| formula | space group | case | theory | density of states within about 0.4 eV of the Fermi energy [states/eV per atom] |
|---|---|---|---|---|
| In2Ga4PSb5 | Pm | - | DFT-PBE | 0.083 |
| V4AlC3 MAX phase | P63/mmc | B on the C site (site 2 of 2), 16.7% B | DFT-r2SCAN | 0.389 |